First-principles data

Q: What does HISS + transition-state theory with a kT/h prefactor give for a regular Si-N bond near the interface of Si$_{3}$N$_{4}$ on the polar faces of Al$_{0.25}$Ga$_{0.75}$N (1.1 Å into the amorphous Si3N4 from interface 2, the N face, (000-1), of Al0.25Ga0.75N against Si3N4, total charge 0, reaction: Si-N + H2 → Si-H + H-N) (remark: one path at one site in one model; the bonds that change differ from those named; not checked against measurements)?
A: The log₁₀ of the forward reaction rate (s⁻¹) including zero-point energy at 125 °C is -17.3, the log₁₀ of the forward reaction rate (s⁻¹) including zero-point energy at 400 °C is -4.7, the log10 of the ZPE-corrected reverse rate constant in s⁻¹ at 125 °C is -16.7 and the log10 of the ZPE-corrected reverse rate constant in s⁻¹ at 400 °C is -4.4.

Q: What does RPBE + transition-state theory with a kT/h prefactor give for a dangling-bond center As2O≡In• near the interface between Al$_{2}$O$_{3}$ and an In-terminated InAs(001) substrate (0.7 Å into the InAs from interface 2, the lower cation-terminated (001) face of InAs against Al2O3, total charge 0, reaction: In• + NH3 → In-NH2 + H) (remark: one path at one site in one model; the released atom ends up bonded, not free; more than one step, with one saddle converged; a carrier stays in the bands, so the reacting atoms have another charge; not checked against measurements)?
A: The log₁₀ of the forward reaction rate (s⁻¹) including zero-point energy at 125 °C is -13.9, the log₁₀ of the forward reaction rate (s⁻¹) including zero-point energy at 400 °C is -2.7, the log10 of the ZPE-corrected reverse rate constant in s⁻¹ at 125 °C is 0.9 and the log10 of the ZPE-corrected reverse rate constant in s⁻¹ at 400 °C is 6.0.

Q: What does HSE06 + transition-state theory with a kT/h prefactor give for a regular O atom near the interface of GeO$_{2}$ on Ge(001) (0.8 Å into the Ge from interface 2, total charge +1, reaction: H in a bond of the channel → H on the interface's O) (remark: one path at one site in one model; the bonds that change differ from those named; not checked against measurements)?
A: The log₁₀ of the forward reaction rate (s⁻¹) including zero-point energy at 125 °C is -1.9, the log₁₀ of the forward reaction rate (s⁻¹) including zero-point energy at 400 °C is 4.4, the log10 of the ZPE-corrected reverse rate constant in s⁻¹ at 125 °C is -13.3 and the log10 of the ZPE-corrected reverse rate constant in s⁻¹ at 400 °C is -2.4.

Q: What does HISS + transition-state theory with a kT/h prefactor give for an O vacancy near the interface of SiO2 on 4H-SiC(11-20) (3.2 Å into the amorphous SiO2 from interface 1, total charge 0, reaction: Si-Si + H2 → Si-H + H-Si) (remark: one path at one site in one model; may include a change elsewhere in the stack; not checked against measurements)?
A: The log₁₀ of the forward reaction rate (s⁻¹) including zero-point energy at 125 °C is -23.0, the log₁₀ of the forward reaction rate (s⁻¹) including zero-point energy at 400 °C is -8.1, the log10 of the ZPE-corrected reverse rate constant in s⁻¹ at 125 °C is -25.6 and the log10 of the ZPE-corrected reverse rate constant in s⁻¹ at 400 °C is -9.7.

Task: estimate the HSE06 + transition-state theory with a kT/h prefactor result for an ordinary near-interfacial Si–Si bond in a SiO$_{2}$-on-Si$_{0.75}$Ge$_{0.25}$(001) stack (Si$_{0.75}$Ge$_{0.25}$ strained to a$_{∥}$ = a_Si) (1.5 Å into the Si0.75Ge0.25 from interface 1, total charge 0, reaction: Si-Si + H2O → Si-OH + H-Si) (remark: one path at one site in one model; a route with other bond changes is lower; more than one step, with one saddle converged; HSE06 and r2SCAN have different tops; not checked against measurements).
Answer: log₁₀ of the forward reaction rate (s⁻¹) including zero-point energy at 125 °C -21.5, log₁₀ of the forward reaction rate (s⁻¹) including zero-point energy at 400 °C -7.2, log10 of the ZPE-corrected reverse rate constant in s⁻¹ at 125 °C -21.9 and log10 of the ZPE-corrected reverse rate constant in s⁻¹ at 400 °C -7.4

Task: estimate the HISS + transition-state theory with a kT/h prefactor result for an O dangling bond (backed by two Hf) near the interface of amorphous HfO2 on monolayer MoS2 (1.2 Å into the amorphous HfO2 from interface 1, total charge 0, reaction: O-H + H′2 → O-H′ + HH′) (remark: one path at one site in one model; not checked against measurements).
Answer: log₁₀ of the forward reaction rate (s⁻¹) including zero-point energy at 125 °C -3.9, log₁₀ of the forward reaction rate (s⁻¹) including zero-point energy at 400 °C 3.2, log10 of the ZPE-corrected reverse rate constant in s⁻¹ at 125 °C -3.9 and log10 of the ZPE-corrected reverse rate constant in s⁻¹ at 400 °C 3.2

Q: What does r2SCAN+rVV10 + transition-state theory with a kT/h prefactor give for a trivalent silicon center bonded to two Si and one O near the interface of (001) silicon with a SiO$_{2}$ interlayer capped by HfO$_{2}$ (model 2) (0.5 Å into the Si from interface 1, the upper (001) face of Si against SiO2, total charge 0, reaction: Si• + H2O → Si-OH + H) (remark: one path at one site in one model; the released atom ends up bonded, not free; not checked against measurements)?
A: The log₁₀ of the forward reaction rate (s⁻¹) including zero-point energy at 125 °C is 10.8, the log₁₀ of the forward reaction rate (s⁻¹) including zero-point energy at 400 °C is 11.9, the log10 of the ZPE-corrected reverse rate constant in s⁻¹ at 125 °C is -11.6 and the log10 of the ZPE-corrected reverse rate constant in s⁻¹ at 400 °C is -1.4.

Task: estimate the HSE06 + transition-state theory with a kT/h prefactor result for an As dangling bond (backed by one Al, one Ga and one In) near the interface of Al$_{2}$O$_{3}$ on As-terminated In$_{0.5}$Ga$_{0.5}$As(001) (1.1 Å into the In0.5Ga0.5As from interface 1, the upper As-terminated (001) face of In0.5Ga0.5As against Al2O3, total charge 0, reaction: As-H + H2O → As-OH + H2) (remark: one path at one site in one model; an end point may not be fully relaxed; may include a change elsewhere in the stack; more than one step, with one saddle converged; not checked against measurements).
Answer: log₁₀ of the forward reaction rate (s⁻¹) including zero-point energy at 125 °C -8.8 and log₁₀ of the forward reaction rate (s⁻¹) including zero-point energy at 400 °C 0.3

Q: What does RPBE + transition-state theory with a kT/h prefactor give for an O vacancy near the interface of amorphous HfO2 on amorphous SiO2 (model 2) (5.3 Å into the amorphous SiO2 from interface 1, total charge 0, reaction: Si-Si + HF → Si-F + H-Si) (remark: one path at one site in one model; not checked against measurements)?
A: The log₁₀ of the forward reaction rate (s⁻¹) including zero-point energy at 125 °C is -0.8, the log₁₀ of the forward reaction rate (s⁻¹) including zero-point energy at 400 °C is 5.0, the log10 of the ZPE-corrected reverse rate constant in s⁻¹ at 125 °C is -22.6 and the log10 of the ZPE-corrected reverse rate constant in s⁻¹ at 400 °C is -7.9.

Task: estimate the HISS + transition-state theory with a kT/h prefactor result for near-interface Si dangling bond (back bonds: 2 Si, 1 O) in Al$_{2}$O$_{3}$ on Si(001) (0.6 Å into the Si from interface 2, the lower (001) face of Si against Al2O3, total charge 0, reaction: Si-H → bare Si + H on a nearby anion) (remark: one path at one site in one model; the same calculation in HSE06 missed its lab check).
Answer: log₁₀ of the forward reaction rate (s⁻¹) including zero-point energy at 125 °C -16.6, log₁₀ of the forward reaction rate (s⁻¹) including zero-point energy at 400 °C -4.3, log10 of the ZPE-corrected reverse rate constant in s⁻¹ at 125 °C 9.5 and log10 of the ZPE-corrected reverse rate constant in s⁻¹ at 400 °C 11.1

Task: estimate the HSE06 + transition-state theory with a kT/h prefactor result for an O vacancy near the interface of SiO$_{2}$ on the polar faces of Al$_{0.25}$Ga$_{0.75}$N (3.0 Å into the amorphous SiO2 from interface 1, the metal face, (0001), of Al0.25Ga0.75N against SiO2, total charge 0, reaction: Si-Si + H2 → Si-H + H-Si) (remark: one path at one site in one model; an end point may not be fully relaxed; not checked against measurements).
Answer: log₁₀ of the forward reaction rate (s⁻¹) including zero-point energy at 125 °C 6.3, log₁₀ of the forward reaction rate (s⁻¹) including zero-point energy at 400 °C 9.2, log10 of the ZPE-corrected reverse rate constant in s⁻¹ at 125 °C -10.1 and log10 of the ZPE-corrected reverse rate constant in s⁻¹ at 400 °C -0.5

Q: What does r2SCAN + transition-state theory with a kT/h prefactor give for a threefold-coordinated Ge with two Si and one Ge neighbours and an unpaired dangling bond, near SiO$_{2}$ on relaxed Si$_{0.5}$Ge$_{0.5}$(001) (0.5 Å into the Si0.5Ge0.5 from interface 2, total charge -1, reaction: Ge-H + H in a bond of the channel → bare Ge + H2) (remark: one path at one site in one model; the bonds that change differ from those named; may include a change elsewhere in the stack; the same calculation in HSE06 missed its lab check)?
A: The log₁₀ of the forward reaction rate (s⁻¹) including zero-point energy at 125 °C is 1.9, the log₁₀ of the forward reaction rate (s⁻¹) including zero-point energy at 400 °C is 6.6, the log10 of the ZPE-corrected reverse rate constant in s⁻¹ at 125 °C is -4.5 and the log10 of the ZPE-corrected reverse rate constant in s⁻¹ at 400 °C is 2.8.